Computed values

In experiments on unstrained ZnS (F-43m), the Young's modulus is 74.5 GPa (Cleartran grade) and the Poisson's ratio is 0.28 (Cleartran grade). In experiments on unstrained ZnS (sphalerite, F-43m), the shear modulus is 32.3 GPa (isotropic polycrystal average). In experiments on unstrained ZnS (zincblende, F-43m), the hole mass is 0.59 m_e (300 K). We ran DFT-PBEsol on zincblende ZnS (+1.6% equibiaxial strain in (001)) and found that its m_h* (harmonic average over directions) is 0.350 m₀, its Hill shear modulus is 34.43 GPa, its modulus of elasticity (Hill average) is 89.69 GPa, its E_strained − E_unstrained is 2.222 meV per atom and its ν (Hill average) is 0.303.

When TiMoAl2 in I4/mmm is calculated with DFT-r2SCAN, the ab-plane ρ × λ is 12.92 10⁻¹⁶ Ω m² and the bulk resistivity × MFP, c direction is 8.367 10⁻¹⁶ Ω m².